First-principles data

DFT (LDA) predicts that α-In2Se3-type monolayer Al2Se2Te (Se-Al-Te-Al-Se, bottom to top) (relaxed starting from the polar arrangement, bottom metal 4-fold, top metal 6-fold coordinated) (remark: not checked against measurements; another form is lower than the polar one) has an E_VBM − E_vac (top side) of -5.607 eV and an E_CBM − E_vac (top side) of -5.184 eV.
PBEsol on r²SCAN geometries gives a Na interstitial defect in tetragonal Mo2N [No. 141] (remark: not checked against measurements; the host's order may not be its lowest; the perfect host can distort, which makes this less sure) an E_sol(Na) vs. bulk Na of 6.65 eV.
r²SCAN+rVV10 gives a 6-atom Mn cluster on bare ZrN(100) (lowest form found, unreacted with the surface) (remark: this method missed its lab check) a binding energy per atom relative to isolated adatoms (positive = bound) of 0.64 eV, a dissociation energy for loss of one atom as an isolated adatom of 0.51 eV, a cluster binding energy per atom with respect to atoms in vacuum (> 0 if bound) of 2.76 eV, a binding energy relative to separate adsorbed clusters of 4 and 2 atoms (positive if bound) of 0.96 eV and a binding energy relative to separate adsorbed clusters of 3 and 3 atoms (positive if bound) of 1.65 eV.
HSE06 ΔSCF predicts that a Si atom (bonded to 4 N at 1.69 to 1.77 Å; 1.7 Å from the defect's centre; 4.3 Å into the amorphous Si3N4 from the interface at the N face (000-1) of Al0.25Ga0.75N) at an N dangling bond (backed by two Si) (charge 0; spin moment 1 μB; 3.4 Å into the amorphous Si3N4 from the interface at the N face (000-1) of Al0.25Ga0.75N) in a stack of Si3N4 on the polar faces of Al0.25Ga0.75N (remark: atoms' shifts narrowly missed their lab check; one small model of the interface; the mean of any spin-split line; the frozen core made Si's shifts 12% too large in test molecules) has an EB(Si 2p, with defect) − EB(Si 2p, same atom without defect) of -0.10 eV.
r²SCAN+rVV10 predicts that the band of the rock of GeH2 bonded to two Ge (mixed with the wag of H bonded to Ge and Si; one mode per cell) at the reacting site after the step Ge2H6(g) → Ge2H5* + H* (at the two atoms of one dimer (bare Ge and bare Ge)) on clean Si(001)-2×1 (2.4 nm² cell) (remark: the product may have lower forms) has an ω_harm of 333 cm^-1 and a harmonic frequency with H replaced by D of 247 cm^-1.
HSE06 on r²SCAN geometries predicts that an O atom (bonded to 4 In; 2.73 Å from the defect) at interstitial H (charge -1; as H on metal; nearest metals In at 1.8 Å, In at 2.1 Å, Ga at 2.7 Å, Ga at 2.8 Å and In at 3.2 Å) in amorphous In-Ga-Zn-O (In:Ga:Zn = 2:3:1) (remark: such values missed their lab check; a learned potential made the glass; the structure isn't a minimum in HSE06; usually not the lowest form at this charge; includes a lasting rearrangement of the glass) has a ¹⁷O quadrupole coupling C_Q (eQV_zz/h) of 1.16 MHz.
DFT-HSE06 gives a C–Li defect pair (C_O–Li_i) in m-HfO2 (charge 0, spin 1/2, on the O site with 4 Hf at a mean 2.20 Å, about C1 symmetry, nucleus: Hf with 6 O at 2.03 to 2.25 Å and 1 C at 2.31 Å, 2.31 Å from the atom with the most spin) a Voronoi atomic spin population ρ of 0.096 electrons, a spin-up minus spin-down s occupation in the atom's PAW sphere of 0.003 electrons, a site-projected net spin of p character (PAW sphere) of 0.010 electrons and a d contribution to the site's PAW-sphere spin magnetisation of 0.074 electrons.
HSE06 ΔSCF on r²SCAN geometries gives Mg replacing Ga in zinc-blende GaP (charge -1, atom: Ga with 4 P at 2.32 to 2.37 Å, 3.9 Å from the defect) (remark: such values missed their lab check, which had only other elements; one k-point can split like atoms by about 0.3 eV) a Ga 2p core-level shift relative to the perfect crystal of -0.34 eV.
RPBE ΔSCF on r²SCAN+rVV10 geometries predicts that a Mo atom (in C5MoO5; bonded to 5 C, and to 4 Cu of the surface) of reacted Mo(CO)6 (split into C5MoO5 (on Cu) and CO (on Cu)) on adsorbate-free Cu (100) facet (adsorbate coverage of 0.99 per nm²) (remark: its lab check passed, but had no case like this; its calibration, in a metal, may not carry over; other products may be lower; less sure for a transition metal in a compound) has a Mo 3d5/2 BE (vs. EF, one-point calibration to experiment) of 228.00 eV.
DD-PBE0 predicts that H_i defect in amorphous In-Si oxide, cation ratio In:Si = 14:1 (structure 3, 152 atoms per cell, EF = EC, μ = ½E(H2)) (remark: a learned potential made the glass; not checked against measurements; includes a lasting rearrangement of the glass) has an energy of formation at the most favourable site as a hydroxyl group with two neighbouring trapped electrons (charge -1) of -0.03 eV.
DFT-HSE06 predicts that Sc on Sn's site in rutile SnO2 [P42/mnm] (charge 0, spin 1/2, about Cs symmetry, nucleus: Sc with 6 O at 2.02 to 2.26 Å, part of the defect, 2.26 Å from the atom with the most spin) (remark: transition-metal guests' couplings missed their lab check) has a ⁴⁵Sc isotropic hfc constant of -10.6 MHz and a b(⁴⁵Sc) (where A∥ = a + 2b) of 0.29 MHz.
rev-vdW-DF2 predicts that an ordered monolayer of the carboxylic acid C8H8O2 (R-COOH → RCOO* + ½ H2, R = benzyl) on unfunctionalized NiAl(110) (3.46 molecules/nm², 2 per cell) (remark: this kind of calculation missed its lab check; such changes were mostly too negative) has a work-function modification Δϕ due to the coating of -1.42 eV.
DD-r²SCAN predicts that a Nb–Sc defect pair (Nb_Zr–Sc_Zr) in monoclinic ZrO2 (minimum-energy configuration at every charge state) (remark: the pair may not be bound; the supercell may bias an open shell's anisotropy; not checked against measurements) has a change in formation energy per unit tensile biaxial strain in the (001) plane for charge state -2 with the Fermi level at the valence band maximum of -81 meV/% and a strain sensitivity of the charged-state formation energy at the VBM, q = -2, uniaxial tensile stress along [100], signed per unit tensile strain of -101 meV/%.
ωB97M-V//r²SCAN+rVV10 predicts that the ligand transfer F* + Zn(C2H5)2 → C2H5* + ZnF(C2H5), which hands C2H5 to a top Al atom (originally bonded to 6 F) on six-coordinate site of α-AlF3(01-12) (1.92 nm² surface cell) (remark: not checked against measurements) has a binding energy of the reactant on the surface before reaction (negative if bound) of -1.22 eV and an energy change of reaction, separated reactants to products after desorption of 0.83 eV.
LC-ωPBE-D3(BJ)/SMD//B3LYP-D4 predicts that wet-chemical oxidation of the Ge-H bond in GeH(GeH3)(OH)-H (cluster model for Ge) with an aqueous H2O2 solution (with 3 extra explicit solvent waters and 1 molar etchant, an alternative (concerted oxidation) to the lowest-lying pathway found) (remark: this method missed its lab check; ωB97M-V's barriers for Ge and SiGe are far above those from measured etch rates) has a free energy of activation ΔG_act (25 °C, max. rise from reactants or any prior minimum) of 183.9 kJ mol⁻¹.
PBEsol on r²SCAN geometries gives an Si atom inserted into amorphous Ru50Zr50 (atom relaxed after insertion at the largest voids, unweighted mean over sites) (remark: not checked against measurements; a learned potential made the glass) a solution energy with bulk silicon as the reference state of -1.38 eV.
r²SCAN on r²SCAN+rVV10 geometries gives an O atom (bonded to H and C, and to Al of the surface; donating an H bond to F) of intact adsorbed MeOH on (0001)-oriented AlN with three-quarters of a monolayer of fluorine atoms, referenced to the topmost aluminum layer (adsorbate coverage of 1.00 per nm²) (remark: the slab has an unscreened polarization field; a bond of the surface opens) an atoms-in-molecules (AIM) charge on O in the ground state of -1.37 e, a final-state partial charge on O from Bader analysis, including the charge of the core hole of -0.85 e and a number of electrons gained by the adsorbate on core-hole formation from Bader analysis, which overestimates the charge transfer of 0.16.
r²SCAN on HSE06 geometries gives Ca on Ga's site next to a vacancy of N in wurtzite GaN [P63mc] (charge +1, spin 1/2, about Cs symmetry, nucleus: Ga with 4 N at 1.93 to 2.03 Å, 6.27 Å from the atom with the most spin) a ⁶⁹Ga quadrupolar coupling constant CQ of 19.8 MHz and a Voronoi atomic spin population ρ of 0.003 electrons.
LAK on r²SCAN geometries gives a Zn atom (neighbours O at 1.93, 1.95, 1.95 and 2.06 Å; nearest metal Ga at 2.88 Å; 2.94 Å from the defect) at interstitial H (charge +1; as a hydroxyl; nearest metals Ga at 2.4 Å, Zn at 2.6 Å, Zn at 2.9 Å, Ga at 3.2 Å and Zn at 3.2 Å) in amorphous Ga-Zn oxide (Ga:Zn = 1:1) (remark: such values missed their lab check; a learned potential made the glass; includes a lasting rearrangement of the glass) a ⁶⁷Zn quadrupolar coupling constant C_Q of 14.9 MHz and a quadrupolar asymmetry parameter ηQ of 0.76.
r²SCAN+rVV10 predicts that the reaction 1/2 O2(g) → O(surface) on 4H-SiC(000-1) with one H per top C atom, after an uptake of 1.0 O nm⁻² (0.98 nm² surface cell) (remark: this method missed its lab check on metals; a rebuilt layer, which a real surface needn't reach; on the hexagonally stacked one of this polytype's two terraces) has a coverage-averaged reaction energy, 0 → this coverage of -1.81 eV.
r²SCAN+rVV10 gives the reaction Sn-O-H* + ZrCl4 → Sn-O-ZrCl3* + HCl (next cycle's ligand exchange; following O-H* + SnCl4 → O-SnCl3* + HCl and then O-SnCl3* + H2O → O-SnCl2(OH)* + HCl and then O-SnCl2(OH)* + H2O → O-SnCl(OH)2* + HCl and then O-SnCl(OH)2* + H2O → O-Sn(OH)3* + HCl; the grafted Sn is bonded to one O and one OH of the surface) on α-cristobalite SiO2(101) with a single-silanol density of 4.9 nm⁻² (1.63 nm² supercell) (remark: the starting surface has a lower form) a highest occupied level of the slab relative to the vacuum level before the reaction of -7.86 eV, a slab LUMO energy relative to vacuum before the reaction step of -2.91 eV and a μz(TS) − μz(initial surface) per cell with z pointing out of the surface of -0.55 e Å.
rev-vdW-DF2 gives the reaction Rh(cyclo[CH2CH2CHCHCH2CHCHCH])(Cp)* → Rh(Cp)* + cyclo[CH2CH2CHCHCH2CHCHCH]* on Rh(211) (remark: this method missed its lab check; an adsorbate's ring lies on the surface, and has nearly left its metal) a reaction barrier measured from the adsorbed reactant of 0.19 eV.
rev-vdW-DF2 gives the reaction SiH3N(CH3)2* → N(CH3)2* + SiH3* on Si-terminated PtSi(011) (axes b < a < c) precovered with 3.8 N(CH3)2 per nm² (surface cell area 1.58 nm²) (remark: this method missed its lab check on clean surfaces' barriers) a reaction barrier measured from the adsorbed reactant of 0.49 eV.
DFT-r2SCAN predicts that a pair of substitutional magnesium (replacing molybdenum) and interstitial carbon atoms in cubic Mo [No. 229] (supercell, N_sites = 108) has a distance between the magnesium and carbon atoms in the most energetically favorable arrangement found of 1.97 Å.